{"compound": "L12 Ni3Al", "method": "r²SCAN", "calculated density [g/cm3]": 7.71, "E_compound − E_competing phases [meV per atom]": -35, "cohesive energy Ec [eV per atom]": 4.80, "density of states at the Fermi level [per eV per atom]": 0.50, "measured": "density = 7.4 g/cm³ (L12), cohesive energy = 4.62 eV per atom (L1_2)"}
{"compound": "CdIn2GeN4", "space_group": "I-42m, tetragonal", "method": "r²SCAN", "calculated density [g/cm3]": 6.83, "E_compound − E_competing phases [meV per atom]": 13, "cohesive energy Ec [eV per atom]": 3.70}
{"compound": "Li3AuS2", "space_group": "Ibam, orthorhombic", "method": "r2SCAN+rVV10", "calculated density [g/cm3]": 4.64, "E_compound − E_competing phases [meV per atom]": -4, "cohesive energy Ec [eV per atom]": 3.63}
{"compound": "Ho2HgO4", "space_group": "C2/m, monoclinic", "method": "r²SCAN", "calculated density [g/cm3]": 9.68, "E_compound − E_competing phases [meV per atom]": -11}
{"compound": "TlBO3", "space_group": "R-3c, rhombohedral", "method": "r2SCAN+rVV10", "calculated density [g/cm3]": 7.65, "E_compound − E_competing phases [meV per atom]": -43, "cohesive energy Ec [eV per atom]": 5.16}
{"compound": "Zr4NbC5", "space_group": "I4/mmm", "method": "r²SCAN", "calculated density [g/cm3]": 6.78, "E_compound − E_competing phases [meV per atom]": 17, "cohesive energy Ec [eV per atom]": 7.66, "density of states at the Fermi level [per eV per atom]": 0.21}
{"compound": "Sr2AuSb", "space_group": "Fm-3m, cubic", "method": "r2SCAN+rVV10", "calculated density [g/cm3]": 6.82, "E_compound − E_competing phases [meV per atom]": 16, "cohesive energy Ec [eV per atom]": 3.68}
{"compound": "Ba4B11O20F", "space_group": "Cmc2_1, orthorhombic", "method": "r²SCAN", "calculated density [g/cm3]": 3.83, "E_compound − E_competing phases [meV per atom]": -4, "cohesive energy Ec [eV per atom]": 6.62}